Computed values

formula & space group & case & theory & remark & result \\
\hline
MgCd$_6$ZnSe$_8$ & I$\bar{4}$m2 & - & DFT-HSE06 & - & calculated widest gap near the Fermi level 1.781 eV; calculated gap between filled and empty levels 1.781 eV \\
ScPtGe & Pnma & (001) surface, 3.7 Å film & DFT-HSE06 & doubtful: it includes the strain energy of another functional's geometry & surface energy 1.67 J/m² \\
NiSe & P63/m & (0001) surface, 5.6 Å film & MACE-MPA-0 (machine-learned potential) & - & surface energy 0.34 J/m² \\
TaW6 & R-3 & - & DFT-r2SCAN & - & density of states within about 0.2 eV of the Fermi level 0.349 states/eV per atom \\
TeAsCl & - & neutral As-on-Te antisite in a sheet, 36-atom cell & DFT (LDA) & doubtful & work function 6.93 eV \\
SrCaSi & P4/nmm & - & HSE03 & - & calculated band gap 0.71 eV \\
Sc$_2$AlN & P6$_3$/mmc & In incorporated on the Al sublattice, 1 in 8 & DFT-PBEsol & - & density of states within about 0.4 eV of the Fermi level 0.581 states/eV per atom \\
Ta2PtAl3 & P63/mmc & (10-10) surface, 4.5 Å film & SOGGA & - & density of states within about 0.2 eV of the Fermi level 1.033 states/eV per atom \\